Calculated properties

hybrid DFT (HSE06) predicts that Ir on In's site in bixbyite In2O3 (space group Ia-3) (in its lowest form at each charge) (remark: the supercell may bias an open shell's anisotropy; not checked against measurements) has a lowest principal value of the elastic dipole tensor for q = +1, EF = E_VBM (positive = expansive) of -6.9 eV, a middle eigenvalue of the elastic dipole tensor, charge state +1, EF at the valence band maximum (positive for lattice expansion) of -6.0 eV and a largest elastic dipole eigenvalue at charge +1, Fermi energy at the valence-band maximum (positive if the lattice expands) of -5.1 eV.

DD-r2SCAN gives Asᵢ in diamond-cubic Ge (in the lowest form on its migration path) (remark: a rival form or path lies close; the same calculation in r2SCAN missed its lab check) a lowest principal value of the force dipole tensor at defect charge q = 0 (positive when it dilates the crystal) of 8.0 eV, a second-largest principal component of the elastic dipole tensor for charge state 0 (positive if the defect expands the lattice) of 10.8 eV and a highest principal component of the elastic dipole tensor, P_max (charge state 0, positive for expansion of the host) of 21.4 eV.

DFT (PBEsol) gives Ge(Si) in C54 TiSi₂ (space group Fddd) (remark: not checked against measurements) a minimum principal component of the elastic dipole tensor (positive = expansive) of 2.2 eV, a middle principal value of the elastic dipole tensor Pij (positive = expands the crystal) of 2.3 eV and a maximum eigenvalue of the elastic dipole tensor Pij (positive = expansive) of 2.6 eV.

hybrid DFT (HSE06) predicts that Nᵢ in low quartz (SiO₂) (in its lowest form at each charge) (remark: not checked against measurements) has a lowest principal value of the elastic dipole tensor for q = -1, EF = E_VBM (positive = expansive) of -11.7 eV, a middle eigenvalue of the elastic dipole tensor, charge state -1, EF at the valence band maximum (positive for lattice expansion) of 2.4 eV and a largest elastic dipole eigenvalue at charge -1, Fermi energy at the valence-band maximum (positive if the lattice expands) of 3.1 eV.

DFT (r2SCAN) predicts that Oᵢ in bcc Nb (in the lowest form on its migration path) (remark: the same calculation in PBEsol missed its lab check) has a minimum principal component of the elastic dipole tensor (positive = expansive) of 6.0 eV, a middle principal value of the elastic dipole tensor Pij (positive = expands the crystal) of 6.0 eV and a maximum eigenvalue of the elastic dipole tensor Pij (positive = expansive) of 13.4 eV.

DFT (r2SCAN) gives Hᵢ in CaF₂ (space group Fm-3m) (in the lowest form on its migration path) (remark: not checked against measurements) a lowest principal value of the elastic dipole tensor for q = +1, EF = E_VBM (positive = expansive) of 1.2 eV, a middle eigenvalue of the elastic dipole tensor, charge state +1, EF at the valence band maximum (positive for lattice expansion) of 2.0 eV and a largest elastic dipole eigenvalue at charge +1, Fermi energy at the valence-band maximum (positive if the lattice expands) of 7.6 eV.

DD-r2SCAN gives B on Si's site next to interstitial F in 4H-SiC (space group P63mc) (in its lowest form at each charge) (remark: the pair may not be bound; not checked against measurements) a lowest principal value of the elastic dipole tensor for q = -2, EF = E_VBM (positive = expansive) of 1.7 eV, a middle eigenvalue of the elastic dipole tensor, charge state -2, EF at the valence band maximum (positive for lattice expansion) of 2.0 eV and a largest elastic dipole eigenvalue at charge -2, Fermi energy at the valence-band maximum (positive if the lattice expands) of 11.3 eV.

hybrid DFT (HSE06) gives Al(Si) in ZrSiO₄ (space group I4₁/amd) (in its lowest form at each charge) (remark: not checked against measurements) a lowest principal value of the elastic dipole tensor for q = -1, EF = E_VBM (positive = expansive) of 5.6 eV, a middle eigenvalue of the elastic dipole tensor, charge state -1, EF at the valence band maximum (positive for lattice expansion) of 5.6 eV and a largest elastic dipole eigenvalue at charge -1, Fermi energy at the valence-band maximum (positive if the lattice expands) of 12.9 eV.

DFT (r2SCAN) predicts that the Si(Ga)–V(Ga) complex in ZnGaInO₄ (space group P2/m) (with its cations ordered, in its lowest form at each charge) (remark: not checked against measurements) has a lowest principal value of the elastic dipole tensor for q = -2, EF = E_VBM (positive = expansive) of -5.6 eV, a middle eigenvalue of the elastic dipole tensor, charge state -2, EF at the valence band maximum (positive for lattice expansion) of 1.5 eV and a largest elastic dipole eigenvalue at charge -2, Fermi energy at the valence-band maximum (positive if the lattice expands) of 6.3 eV.

DD-r2SCAN predicts that the F(O)–N(O) complex in periclase (MgO) (in its lowest form at each charge) (remark: the pair may not be bound; the supercell may bias an open shell's anisotropy; not checked against measurements) has a lowest principal value of the elastic dipole tensor for q = +2, EF = E_VBM (positive = expansive) of 5.5 eV, a middle eigenvalue of the elastic dipole tensor, charge state +2, EF at the valence band maximum (positive for lattice expansion) of 9.5 eV and a largest elastic dipole eigenvalue at charge +2, Fermi energy at the valence-band maximum (positive if the lattice expands) of 10.7 eV.

hybrid DFT (HSE06) predicts that Cᵢ in monoclinic ZrO₂ (space group P2₁/c) (in the lowest form on its migration path) (remark: a rival form or path lies close; not checked against measurements) has a lowest principal value of the elastic dipole tensor for q = +4, EF = E_VBM (positive = expansive) of 9.3 eV, a middle eigenvalue of the elastic dipole tensor, charge state +4, EF at the valence band maximum (positive for lattice expansion) of 13.0 eV and a largest elastic dipole eigenvalue at charge +4, Fermi energy at the valence-band maximum (positive if the lattice expands) of 28.2 eV.

hybrid DFT (HSE06) predicts that F(As) in ZB GaAs (in its lowest form at each charge) has a lowest principal value of the elastic dipole tensor for q = +2, EF = E_VBM (positive = expansive) of -1.2 eV, a middle eigenvalue of the elastic dipole tensor, charge state +2, EF at the valence band maximum (positive for lattice expansion) of 6.6 eV and a largest elastic dipole eigenvalue at charge +2, Fermi energy at the valence-band maximum (positive if the lattice expands) of 7.4 eV.